crystal & case & functional & remark & anion vertical detachment energy [eV] \\
\hline
gaseous CdO & name: cadmium monoxide & B2GP-PLYP-D3(BJ)//ωB97X-D3(BJ) & not checked against measurements & 1.85 \\
gaseous SiF3(NHMe) & name: trifluoro(methylamino)silane & ωB97M-V//ωB97X-D3(BJ) & not checked against measurements; the ion is at best metastable & 1.64 \\